First-principles data

With DFT-PBEsol, we obtain for Nb2MnFe3 (P63/mmc) a G-modulus of 117 GPa and a modulus of elasticity in tension of 302 GPa.
Calculations on BiSc4Te3 (I4/mmm) with DFT-PBEsol yield a G-modulus of 33 GPa and a modulus of elasticity in tension of 86 GPa.